DFT results

1. perovskite-phase SrTiO3 with Ba occupying 6 of the Sr sites and Zr occupying 6 of the Ti sites in 8 formula units, space group Cm, single quasi-random configuration, relaxed stress-free cell: r2SCAN+rVV10 (remark: not checked against measurements) Ba effective coordination number 11.1, maximum atomic displacement of Ba relative to its ideal position 0.11 angstrom, average Zr–ligand bond length 2.092 angstrom, shortest Zr bond length 2.050 angstrom, Zr effective coordination number 6, maximum atomic displacement of Zr relative to its ideal position 0.04 angstrom
2. perovskite CaTiO3 with 1 Ba for Ca and 1 Zr for Ti in 8 formula units, one quasi-random cell, stress-free, space group P1: r2SCAN+rVV10 (remark: not checked against measurements) Ba effective coordination number 11.6, maximum atomic displacement of Ba relative to its ideal position 0.08 angstrom, average Ti–ligand bond length 1.936 angstrom, shortest Ti bond length 1.810 angstrom, Ti effective coordination number 5.4, maximum atomic displacement of Ti relative to its ideal position 0.22 angstrom
3. perovskite-phase CaTiO3 with Ba occupying 4 of the Ca sites and Hf occupying 4 of the Ti sites in 8 formula units, P1, one SQS, σij = 0: r2SCAN+rVV10 (remark: not checked against measurements) Ba effective coordination number 10.5, maximum atomic displacement of Ba relative to its ideal position 0.15 angstrom, average Ti–ligand bond length 1.939 angstrom, shortest Ti bond length 1.795 angstrom, Ti effective coordination number 5.1, maximum atomic displacement of Ti relative to its ideal position 0.26 angstrom